| formula | symmetry | case | method | remark | surface energy [J m⁻²] |
|---|---|---|---|---|---|
| Cu2BeSnTe4 | I-4 | (121) surface | r2SCAN+rVV10 | may be polar | 0.58 |